transition-state theory on optB88-vdW//r²SCAN+rVV10 gives the reaction HfCp(NMe2)3 → Hf(C5H5)(NMe2)2* + NMe2* (HfCp(NMe2)3 = (cyclopentadienyl)tris(dimethylamido)hafnium) at a full inhibitor layer of HCOOH (bound by HCOOH → CHO2* + ½ H2; 6.7 per nm²), less one molecule per cell, on clean (111) surface of copper (10 Pa gas pressure, 1.48 nm² cell) (remark: not checked against measurements; the inhibitors move aside, over an unknown barrier; the product can fall back, so it assumes a further step that takes 1 s; with estimated vibrations) a log10 of the net rate per site in s⁻¹ at 150 °C, ignoring competing reactions of 3.4, a log10 of the net rate per site in s⁻¹ at 250 °C, ignoring competing reactions of -0.4 and a log10 of the net rate per site in s⁻¹ at 350 °C, ignoring competing reactions of -3.1.
transition-state theory on HSE06-D3(BJ)//r²SCAN+rVV10 predicts that the reaction O-[C3H9Si]* + MoO2Cl2 → O-MoO2Cl* + [C3H9Si]Cl at a full inhibitor layer of chlorotrimethylsilane (bound by SiMe3Cl + H* → SiC3H9* + HCl; 2.7 per nm²), less one molecule per cell, on amorphous Al2O3 with 7.2 OH per nm² (1.11 nm² cell, gas at 10 Pa) (remark: not checked against measurements; one patch of a glass that a learned potential made; the slab has a lower form; with estimated vibrations) has a log10 of the net rate per site in s⁻¹ at 250 °C, ignoring competing reactions of -3.6, a log10 of the net rate per site in s⁻¹ at 400 °C, ignoring competing reactions of -3.2 and a log10 of the net rate per site in s⁻¹ at 550 °C, ignoring competing reactions of -2.9.
transition-state theory on r²SCAN+rVV10 gives the reaction MoCl5 → MoCl4* + Cl* at a full inhibitor layer of butanethiol (bound by BuSH → C4H9* + S* + ½ H2; 2.7 per nm²), less one molecule per cell, on clean (110) surface of tungsten (10 Pa gas pressure, 1.48 nm² cell) (remark: not checked against measurements; an unconfirmed saddle; the product can fall back, so it assumes a further step that takes 1 s; with estimated vibrations) a log10 of the net rate per site in s⁻¹ at 250 °C, ignoring competing reactions of 0.5, a log10 of the net rate per site in s⁻¹ at 400 °C, ignoring competing reactions of 0.6 and a log10 of the net rate per site in s⁻¹ at 550 °C, ignoring competing reactions of 0.7.
transition-state theory on ωB97M-V//r²SCAN+rVV10 predicts that the reaction O-H* + RuCp2 → O-Ru(C5H5)* + CpH (RuCp2 = bis(cyclopentadienyl)ruthenium) at a full inhibitor layer of acetic acid (bound by AcOH + OH* → C2H3O2* + H2O; 0.7 per nm²) on methylated amorphous SiO2 with 2.8 × 10¹⁴ Si-CH3/cm² and 1.4 × 10¹⁴ OH/cm² (SiOCH model) (10 Pa gas pressure, 1.45 nm² cell) (remark: not checked against measurements; one patch of a glass that a learned potential made; the slab may have a lower form; with estimated vibrations) has a log10 of the net rate per site in s⁻¹ at 150 °C, ignoring competing reactions of -26.7, a log10 of the net rate per site in s⁻¹ at 250 °C, ignoring competing reactions of -21.6 and a log10 of the net rate per site in s⁻¹ at 350 °C, ignoring competing reactions of -18.2.
transition-state theory on optB88-vdW//r²SCAN+rVV10 gives the reaction [C4H8O]H* + HfCl4 → [C4H8O]HfCl3* + HCl at a full inhibitor layer of butanal (bound by butanal + H* → C4H9O*; 3.0 per nm²), less one molecule per cell, on hydroxylated m-ZrO2(-111) slab carrying 4.5 bridging OH per nm² (10 Pa gas pressure, 1.33 nm² cell) (remark: not checked against measurements; an unconfirmed saddle; with estimated vibrations) a log10 of the net rate per site in s⁻¹ at 150 °C, ignoring competing reactions of -13.0, a log10 of the net rate per site in s⁻¹ at 250 °C, ignoring competing reactions of -8.1 and a log10 of the net rate per site in s⁻¹ at 350 °C, ignoring competing reactions of -4.6.
transition-state theory on HSE06-D3(BJ)//r²SCAN+rVV10 gives the reaction RuO4 → RuO4* (in which the surface's Si-N bond parts) at a full inhibitor layer of butyltrihydroxysilane (bound by Si(nBu)(OH)3 + NH2* → SiC4H11O3* + NH3; 3.4 per nm²), less one molecule per cell, on a-Si3N4 with 4.3 NH2/nm² and 4.3 NH/nm² (10 Pa gas pressure, 1.16 nm² cell) (remark: not checked against measurements; a structure isn't fully relaxed; from a constrained structure, not a true saddle; its edge-sharing tetrahedra may be unusually reactive; one patch of a glass that a learned potential made; other bonds change too; the final products' energy is unknown; the reference layer relaxed to a lower form; the slab has a lower form; with estimated vibrations) a log10 of the net rate per site in s⁻¹ at 150 °C, ignoring competing reactions of -30.0, a log10 of the net rate per site in s⁻¹ at 250 °C, ignoring competing reactions of -24.1 and a log10 of the net rate per site in s⁻¹ at 350 °C, ignoring competing reactions of -20.1.
transition-state theory on rev-vdW-DF2//r²SCAN+rVV10 gives the reaction [C5H7O2]* + HfCp(NMe2)3 → NMe2* + [C5H7O2]Hf(C5H5)(NMe2)2* (HfCp(NMe2)3 = (cyclopentadienyl)tris(dimethylamido)hafnium) at a full inhibitor layer of acetylacetone (enol) (bound by Hacac + OH* → C5H7O2* + H2O; 3.3 per nm²) on amorphous HfO2 with 6.7×10¹⁴ OH/cm² (10 Pa gas pressure, 1.19 nm² cell) (remark: not checked against measurements; a higher saddle may lie on the way; from a constrained structure, not a true saddle; one patch of a glass that a learned potential made; the product can fall back, so it assumes a further step that takes 1 s; with estimated vibrations) a log10 of the net rate per site in s⁻¹ at 150 °C, ignoring competing reactions of -27.9, a log10 of the net rate per site in s⁻¹ at 250 °C, ignoring competing reactions of -25.9 and a log10 of the net rate per site in s⁻¹ at 350 °C, ignoring competing reactions of -25.0.
transition-state theory on r²SCAN+rVV10 gives the reaction MoOCl4 → MoOCl3* + Cl* at a full inhibitor layer of butanethiol (bound by BuSH → C4H9S* + ½ H2; 5.6 per nm²), less one molecule per cell, on bare TiN(100) (1.78 nm² cell, gas at 10 Pa) (remark: not checked against measurements; from a constrained structure, not a true saddle; other bonds change too; the adsorbed precursor is ionized, so this holds only at about one per cell; the inhibitors move aside, over an unknown barrier; the product can fall back, so it assumes a further step that takes 1 s; the reference layer relaxed to a lower form; the top may be a constrained point on the way into the layer; with estimated vibrations) a log10 of the net rate per site in s⁻¹ at 250 °C, ignoring competing reactions of 4.1, a log10 of the net rate per site in s⁻¹ at 400 °C, ignoring competing reactions of 0.5 and a log10 of the net rate per site in s⁻¹ at 550 °C, ignoring competing reactions of -2.2.
transition-state theory on rev-vdW-DF2//r²SCAN+rVV10 predicts that the reaction [C5H14NSi]* + HfCp(NMe2)3 → NMe2* + [C5H14NSi]Hf(C5H5)(NMe2)2* (HfCp(NMe2)3 = (cyclopentadienyl)tris(dimethylamido)hafnium) at a full inhibitor layer of (dimethylamino)trimethylsilane (bound by SiMe3(NMe2) → SiC5H14N* + ½ H2; 1.9 per nm²) on clean (0001) surface of ruthenium (10 Pa gas pressure, 1.57 nm² cell) (remark: not checked against measurements; from a constrained structure, not a true saddle; the final products' energy is unknown; with estimated vibrations) has a log10 of the net rate per site in s⁻¹ at 150 °C, ignoring competing reactions of -38.0, a log10 of the net rate per site in s⁻¹ at 250 °C, ignoring competing reactions of -32.0 and a log10 of the net rate per site in s⁻¹ at 350 °C, ignoring competing reactions of -28.0.
transition-state theory on r²SCAN+rVV10 predicts that the reaction [O]* + MoCl5 → Cl* + [O]MoCl4 at a full inhibitor layer of CF3COOH (bound by CF3COOH → C2OF3* + O* + ½ H2; 3.9 per nm²) on clean (110) surface of molybdenum (10 Pa gas pressure, 1.54 nm² cell) (remark: not checked against measurements; with estimated vibrations) has a log10 of the net rate per site in s⁻¹ at 250 °C, ignoring competing reactions of -2.4, a log10 of the net rate per site in s⁻¹ at 400 °C, ignoring competing reactions of -2.0 and a log10 of the net rate per site in s⁻¹ at 550 °C, ignoring competing reactions of -1.8.